LAK on r²SCAN geometries gives an O atom (bonded to 1 In, 1 Ga and 1 Zn; 2.76 Å from the defect) at an O vacancy holding two H (charge 0; as two H on metals; the missing O was bonded to 2 In, 1 Ga and 1 Zn; nearest metals In at 2.0 Å, Ga at 2.3 Å, In at 2.5 Å, Zn at 2.5 Å and Zn at 3.4 Å) in low-density amorphous InGaZnO4 (4.75 g/cm³) (remark: such values missed their lab check; a learned potential made the glass) a quadrupole coupling C_Q of ¹⁷O of 4.68 MHz.